| crystal | symmetry | case | functional | remark | result |
|---|---|---|---|---|---|
| amorphous Si4O5N2 | - | one NH3 molecule, at one cell's bottleneck, in a ring of 7 Si, 3 N and 4 O atoms, centred 1.95 Å from the nearest atom of the undisturbed glass, closest contact H to O 2.32 Å | r²SCAN on r²SCAN+rVV10 geometries | not checked against measurements; a learned potential made the glass | barrier to permeation (highest point of the easiest path through the glass, relative to the free gas) 0.87 eV; barrier to diffusion (highest point of the easiest path through the glass, relative to the lowest site) 2.61 eV |
| amorphous Ga-Zn oxide (Ga:Zn = 5:1) | - | O atom (neighbours Ga at 1.77 Å (which has 4 O), Ga at 1.79 Å (4 O)), defect-free, quenched sample 2, 1 eV broadening, energy scale calibrated to ZnO's measured peak | r²SCAN with a full core hole | such values missed their lab check; a learned potential made the glass | onset of the O K-edge absorption (where the cross-section reaches 0.25 Mb) 531.59 eV; centroid of the O K-edge absorption (over 528 to 548 eV) 538.36 eV; peak energy of the O K-edge absorption (1st of 3 peaks) 534.0 eV; peak energy of the O K-edge absorption (2nd of 3 peaks) 536.6 eV; peak energy of the O K-edge absorption (3rd of 3 peaks) 542.2 eV |
| a-InGaZnO4 with 6.9 surface OH sites per nm² | - | band of the torsion of OH bonded to Ga (one mode per cell) at the reacting site before the step O-H* + HfCl4 → O-HfCl3* + HCl, cell covering 1.2 square nanometres | PBEsol | not checked against measurements; one small patch, and a learned potential made the glass | infrared intensity (per cell, field normal to the surface) 0.3 km/mol |
| clean Co(0001) | - | Ti atom (in Cl2Ti; bonded to 2 Cl, and to 4 Co of the surface) of the adsorbed product of the step TiCl3* → TiCl2* + Cl* (earlier: TiCl4 dissociates at its bond to Cl), adsorbed at an areal density of 1.19/nm² | PBEsol ΔSCF on r²SCAN+rVV10 geometries | its lab check passed, but had no case like this; its calibration, in a metal, may not carry over; the product may have lower forms; about the mean of a spin-split line; less sure for a transition metal in a compound | core-level Ti 2p3/2 binding energy (from the Fermi level, calibrated to one measured line) 454.25 eV |
| Si(100)-(2×1):Cl with one Cl per dimer atom | - | etch step (*Si)2(*SiCl)SiCl + CF3(g) → (*Si)(*SiCl)SiCl(CF3) + *Si• (CF3• breaking the Si-Si back bond), computational cell spanning 1.18 nm² in the surface plane | HSE06-D3(BJ)//r²SCAN+rVV10 | not checked against measurements | adsorption energy before reaction (negative if bound) -0.10 eV; reaction energy (from the separated reactants to the product) 0.12 eV |
| Nb3Al | Pm-3n | free-standing 0.77 nm diameter [111] nanowire, 24 atoms per repeat, as Al6Nb18 | PBEsol on rescaled r²SCAN geometries | not checked against measurements | excess energy over the bulk crystal (0 K) 1.343 eV/atom; excess energy per nominal surface area (0 K) 2.40 J/m² |
| bare C54-phase TiSi2(001) | - | surface Ti atom (bonded to 8 Si, and to Br of the adsorbate; 0.1 Å above the adsorbate-free surface's top heavy atom; one of 2 alike) beside intact adsorbed TiBr4, adsorbed at an areal density of 0.64/nm² | r²SCAN+rVV10 | the thin slab distorts; the surface is metastable, as it has a lower form; partly dissociated, with a bond stretched by over 18% | shortest bond length Ti-Si 2.60 Å; longest bond length Ti-Si 2.85 Å; bond length Ti-Br (to the adsorbate) 2.71 Å |
| wurtzite aluminum nitride | P63mc | point defect Os(Al), spin-polarized, total moment 3 μB at charge state -2 and 2 μB at charge state -3 | HSE06 | such values missed their lab check | emission width at 0 K (hole capture at charge -3) 0.46 eV |